First-principles data

rev-vdW-DF2 run on dissociation step CH2NC(ad) → CH2(ad) + CN(ad) on β-Mo2N(001) with mixed Mo/N termination (remark: this method missed its lab check; the program warned about an electronic state) finished: activation energy from the adsorbed reactant = 1.18 eV
r²SCAN+rVV10 run on free-standing slab model of the (110) surface of polar orthorhombic Pmn2_1 HfO2 containing 2 cation layers, indices based on a 3.4 × 5.1 × 3.8 Å unit cell, bare surfaces (remark: not checked against measurements; the k-mesh can miss a band edge) finished: mean ionization potential (IP) of the top and bottom surfaces = 6.76 eV, mean electron affinity of the two faces = 2.43 eV, computed VBM–CBM gap (counting any surface states) = 4.33 eV
optB88-vdW//rev-vdW-DF2 run on reaction Ru(EtCp)* → Ru* + (EtCp)* on Ru/Si-terminated CsCl-type RuSi(110) (remark: this method puts whole depositions too far uphill) finished: reaction energy for separately adsorbed reactants and products = 1.69 eV
transition-state theory on rev-vdW-DF2//r²SCAN+rVV10 run on clean Ge(001)-(2×1) with its surface layer replaced by Si, reaction PH3(g) → PH2* + H* (dissociative adsorption) at the two atoms of one dimer (bare Si and bare Si), periodic surface cell, 2.56 nm² (remark: r2SCAN+rVV10 missed its lab check on barriers) finished: log10 of the number of barrier crossings per second per free site from the gas at 1 Torr, 500 °C = 4.7, log₁₀ of the first-order rate constant for reaction from the adsorbed state, in s⁻¹, at 300 °C = 7.5, log₁₀ of the first-order rate constant for reaction from the adsorbed state, in s⁻¹, at 400 °C = 8.2, log₁₀ of the first-order rate constant for reaction from the adsorbed state, in s⁻¹, at 500 °C = 8.8
DFT-HSE06 run on an O vacancy in amorphous In-Ga oxide (In:Ga = 1:5), mean over samples, Fermi level at the conduction band minimum, against ½O2 (remark: a learned potential made the glass; not checked against measurements) finished: formation energy of the most favorable site in the +2 charge state = 2.84 eV, formation energy of the most favorable site in the 0 charge state = 2.70 eV
DD-RSH-CAM run on rutile TiO2, Pt dopant on a Ti site (PtTi) finished: shortest Pt–O bond length, q = -1 = 2.02 Å, Pt displacement from the ideal lattice site, charge state -1 = 0.00 Å, shortest Pt–O bond length, q = -2 = 2.04 Å, Pt displacement from the ideal lattice site, charge state -2 = 0.00 Å
DFT-PBEsol run on pseudomorphic Nb/Pd(110) (remark: the same calculation in r2SCAN+rVV10 missed its lab check on wetting; the program warned about an electronic state) finished: monolayer binding energy per adatom, relative to atoms in vacuum, for the first ML (> 0 if bound) = 7.88 eV
scalar-relativistic r²SCAN run on neutral P atom interacting with a neutral Te atom in vacuum, lowest-energy spin-unrestricted solution found finished: number of excess majority-spin electrons at a distance of 0.25 Å = 1, number of excess majority-spin electrons at a distance of 0.3 Å = 1, number of excess majority-spin electrons at a distance of 0.35 Å = 1, number of excess majority-spin electrons at a distance of 0.45 Å = 3, number of excess majority-spin electrons at a distance of 0.5 Å = 3, number of excess majority-spin electrons at a distance of 0.6 Å = 1
rev-vdW-DF2 run on adsorbed AlH(CH3)2 on NiAl(110) (mixed Al/Ni termination, Al precoverage 12.8 nm⁻²), cell cross-section 0.94 nm^2 finished: shortest Al(adsorbate)–Al(surface) bond length = 2.77 Å, minimum adsorbate–surface H–Al distance = 1.71 Å, largest Al-C bond length inside the adsorbate = 1.98 Å, Al–H bond distance in the adsorbate = 1.82 Å
DFT-r2SCAN run on amorphous In-Ga-Zn-O (In:Ga:Zn = 1:2:1), O atom (bonded to 3 In; 2.39 Å from the defect) at interstitial H (charge -1; as H on metal; nearest metals Ga at 1.7 Å, In at 2.1 Å, In at 2.4 Å, Zn at 2.8 Å and In at 3.0 Å) (remark: such values missed their lab check; a learned potential made the glass; usually not the lowest form at this charge; includes a lasting rearrangement of the glass) finished: ¹⁷O QCC (C_Q) = 6.22 MHz, electric field gradient asymmetry parameter = 0.12
HSE06 on r²SCAN geometries run on amorphous indium zinc oxide with an atomic In:Zn ratio of 1:2, O atom (bonded to 1 In and 3 Zn; 3.72 Å from the defect) at an O vacancy (charge +2; the missing O was bonded to 3 In and 1 Zn; nearest metals In at 2.3 Å, Zn at 2.5 Å, In at 2.7 Å, In at 3.2 Å and In at 3.3 Å) (remark: such values missed their lab check; a learned potential made the glass; the sign means little, as η is near 1) finished: ¹⁷O QCC (C_Q) = -2.25 MHz
RPBE//rev-vdW-DF2 run on reaction SiCl2OCH(CH2N(CH3)2)(CH3)* → dmap* + SiCl2* on Ni/Si-terminated NiSi(010) (axes b < a < c), dmap: 1-dimethylamino-2-propoxide (remark: not checked against measurements; the surface itself rearranges) finished: reaction energy for separately adsorbed reactants and products = 0.00 eV
PBEsol + Boltzmann transport with a constant mean free path run on trigonal MgAl2Si2 [P-3m1], r2SCAN-relaxed structure (remark: not checked against measurements) finished: transverse Lorentz-force magnetoresistance Δρ/ρ (mean over three axes, B × MFP = 100 T nm) = 2.0 %, transverse Lorentz-force magnetoresistance Δρ/ρ (mean over three axes, B × MFP = 1000 T nm) = 76 %, longitudinal orbital MR (three-axis average, field × mean free path = 100 T nm) = 0.56 %, longitudinal orbital MR (three-axis average, field × mean free path = 1000 T nm) = 9.6 %
DFT-HSE06 run on wurtzite GaN with Gd on 4.17% of the cation sites, stress-free, one quasi-random Ga46Gd2N48 cell (remark: not checked against measurements) finished: clamped static relative permittivity perpendicular to the c axis = 9.59, static dielectric constant along c at fixed strain = 10.72
harmonic transition-state theory on optB88-vdW//rev-vdW-DF2 run on Ti(CH3CH(CH2)CH3)Cl3(ad) → Ti(CH3C(CH2)CH3)Cl3(ad) + H(ad) (Al3Ti(110) slab, Al termination) (remark: the same calculation in rev-vdW-DF2 missed its lab check on barriers; further bonds break past the saddle) finished: log₁₀ of the forward rate constant kf (s⁻¹) at 200 °C = 6.3, log₁₀ of the forward rate constant kf (s⁻¹) at 300 °C = 7.5, log₁₀ of the forward rate constant kf (s⁻¹) at 400 °C = 8.3, lg(k_rev/s⁻¹) at 300 °C, site-normalised, unit coverages = 10.7
PBEsol on HSE06 geometries run on beta-Si3N4 [P63/m], Al-O pair (Al_Si–O_i), charge 0, spin 1/2, about C1 symmetry, nucleus: Si with 4 N at 1.70 to 1.78 Å, 2.43 Å from the atom with the most spin (remark: the isotropic part lacks core polarization) finished: ²⁹Si a_iso = 1.99 MHz, silicon-29 dipolar hyperfine coupling constant (A∥ − A_iso)/2 = -0.47 MHz
r²SCAN + Boltzmann transport with a constant mean free path run on SrPd2Ge2 [I4/mmm], r2SCAN structure (remark: this method missed its lab check; the bands' parts of the mean Hall coefficient nearly cancel, so unequal scattering could change even its sign) finished: Hall carrier density at 295 K from the absolute value of the average Hall coefficient = 16.1 ×10²² cm⁻³, μ_Hall/ℓ (T = 295 K, MFP ℓ in nm) = 0.344 cm² V⁻¹ s⁻¹
r²SCAN+rVV10 run on Ti(OtBu)4 adsorbed on bare Cu(111), molecular adsorbate, areal density 0.67 nm⁻² finished: E_def,surf = 0.00 eV, E_def(adsorbate) = 0.03 eV, interaction energy of the deformed adsorbate and surface = -1.17 eV, nonlocal vdW term of the adsorption energy = -0.89 eV
DFT-r2SCAN run on amorphous gallium zinc oxide with an atomic Ga:Zn ratio of 1:1, O atom (of a hydroxyl; neighbours Zn at 1.95 Å (which has 3 O), Zn at 1.98 Å (4 O), Zn at 2.26 Å (5 O); H at 0.975 Å; 0.98 Å from the defect) at an O vacancy holding two H (charge +2; as one H on metal and a hydroxyl; the missing O was bonded to 2 Ga and 1 Zn; nearest metals Ga at 1.7 Å, Ga at 2.1 Å, Zn at 2.2 Å, Zn at 3.3 Å and Zn at 3.5 Å) (remark: such values missed their lab check; a learned potential made the glass) finished: ¹⁷O QCC (C_Q) = -5.89 MHz, electric field gradient asymmetry parameter = 0.72
transition-state theory on rev-vdW-DF2//r²SCAN+rVV10 run on (101) face of α-cristobalite (SiO2) bearing 4.9 silicon–hydrogen bonds per square nanometer, (dimethylamino)trimethylsilane adsorbed, 1.63 nm² slab cell, gas phase at 10 Pa (remark: not checked against measurements) finished: log10(equilibrium coverage) of the molecularly adsorbed species at 250 °C, as a fraction of sites and with reactions neglected = -10.0
ωB97X-D3(BJ) run on gaseous SiHEt⁻, doublet, anion of: ethylhydridosilicon finished: energy of zero-point vibrations = 1.921 eV
r²SCAN-D4/SMD//B3LYP-D4 run on Si-Si bond cleavage in Si(SiH3)2(OH)-SiH3 (a cluster model of silicon) by HF in aqueous solution, 1 further explicit water, etchant at 1 mol/L, associative path (remark: this method missed its lab check) finished: ΔG(separated reactants → reactant complex) at 25 °C = 16.6 kJ mol⁻¹, Gibbs free energy of the first transition state (Si-F bond formation and H transfer) relative to the separated reactants at 25 °C = 93.9 kJ mol⁻¹, ΔG of the first intermediate (adduct) vs. separated reactants at 25 °C = 60.2 kJ mol⁻¹, G(INT2) − G(separated reactants) at 25 °C (bond broken, new group on the center) = 129.3 kJ mol⁻¹, TS3 free energy referenced to the free reactants (H transfer, 25 °C) = 125.4 kJ mol⁻¹, ΔG of the product complex vs. separated reactants (25 °C) = -80.6 kJ mol⁻¹
r²SCAN+rVV10 run on wurtzite Al0.75Sc0.25N:Hf with 6.25% cation-site substitution and 2.08% of cation sites vacant for charge compensation, (0001) thin film under +1% biaxial strain, one quasirandom Al32Sc12Hf3N48 supercell (remark: this method missed its lab check) finished: thickness-mode electromechanical coupling coefficient kt² = 24.2 %
ωB97M-V//r²SCAN+rVV10 run on fluorinated bixbyite In2O3(111), F areal density 3.4 × 10¹⁴ cm⁻², reaction InI* + F* + SiI4(g) → InI2* + SiFI3(g) at a top In atom (originally bonded to 3 O and 3 F), 1.78 nm^2 surface supercell (remark: not checked against measurements; a state may be metastable) finished: ΔE of ligand uptake = -1.00 eV